Calculated properties

* HfSnS4 (P3m1), (0001) in-plane biaxial strain of -0.75%: HSE06+D3(BJ) calculated lowest direct band-gap energy E_dir 2.616 eV
* WCrB2 (Amm2): DFT (PBEsol) lowest optical phonon frequency at Γ (imaginary shown as negative) 226.6 cm⁻¹
* YPt2NiB (P4/mmm): DFT (PBEsol) volume per atom 14.7 Å^3/atom
* NaYAs2O7 (C2): r2SCAN+D3(BJ)-ATM average electronic part of the relative permittivity 2.896, zero-frequency electronic refractive index (directional average) 1.702
* HfZrN2O (I4mm), [110] axis strained uniaxially by +1.5%: MACE-MPA-0 (machine-learned potential) volume per atom 18.0 Å^3/atom
* MoRuP (P-62m): vdW-DF (remark: doubtful: the average over energy may be far from the value at the Fermi level itself, and can even change the other way) electronic DOS in a window of about ±0.2 eV centered on the Fermi energy 1.035 states/eV per atom
* CaCdZn2S4 (Amm2): DFT (PBEsol) (remark: without LO-TO splitting) highest phonon wavenumber at q = 0 (without LO–TO splitting) 322 cm⁻¹
* wurtzite beryllium monoxide, +3.6% shear, axes [0001] and [1-100]: PBEsol+D3(BJ) calculated energy band gap 7.38 eV [experiment: unstrained BeO (P63mc): band gap = 10.6 eV]